Simulation summary

[r2SCAN] Hf6CoTe2 in No. 189: formation energy from the elements = -0.48 eV/atom
[WC] SnC in No. 225: DOS within ~0.2 eV of E_F = 0.438 states/eV per atom, ⟨v_F⟩ = 6.836 10⁵ m/s